[DD-PBE0 on r²SCAN geometries] additional potassium atom in the amorphous LaAlO₃ matrix, charge +1, mean over cells (remark: not checked against measurements; a learned potential made the glass): energy barrier to migrate 10 Å from the most stable site = 2.92 eV